With DFT (LDA), we obtain for ZnW2Nb2Ti2 (No. 107) a ΔE_f of -0.10 eV/atom. Calculations on KGeTaO5 (No. 33) with DFT (r2SCAN) yield a ΔE_f of -2.52 eV/atom. Calculations on Ta3Ge (No. 63) with DFT (r2SCAN) yield a ΔE_f of -0.27 eV/atom. With hybrid DFT (HSE06), we obtain for La2ZnO4 (Pnma) a ΔE_f of -2.93 eV/atom. With r2SCAN+rVV10, we obtain for Hf5NiBa6O18 (No. 166) a ΔE_f of -3.39 eV/atom. With vdW-DF3-opt2, we obtain for ordered Ga2SiAsTe0.5Se1.5 (No. 156) a ΔE_f of -0.32 eV/atom. With r2SCAN+U+rVV10, we obtain for Zr2MnCl6 (No. 164) a ΔE_f of -1.83 eV/atom. Calculations on Ta3HfCu2AgO11 (No. 15) with r2SCAN+U yield a ΔE_f of -2.61 eV/atom.